DFT results

Ge on Al's site next to Ti on Al's site in wurtzite AlN [P63mc] (charge +1, spin 1/2, about Cs symmetry, nucleus: Al with 4 N at 1.87 to 1.90 Å, 3.16 Å from the atom with the most spin, mean of 2 alike) was studied in HSE (remark: the isotropic part lacks core polarization), where its ²⁷Al isotropic hyperfine coupling constant equals 10.4 MHz and its axial part b of the aluminum-27 hyperfine interaction (A∥ = A$_{iso}$ + 2b) equals 0.95 MHz.

Co on Al's site in alpha-Al2O3 [R-3c] (charge -1, spin 3/2, about C3 symmetry, nucleus: Al with 6 O at 1.81 to 1.99 Å, 3.18 Å from the atom with the most spin, mean of 3 alike) was studied in PBEsol on HSE06 geometries (remark: the isotropic part lacks core polarization), where its ²⁷Al isotropic hyperfine coupling constant equals -0.17 MHz and its axial part b of the aluminum-27 hyperfine interaction (A∥ = A$_{iso}$ + 2b) equals 0.57 MHz.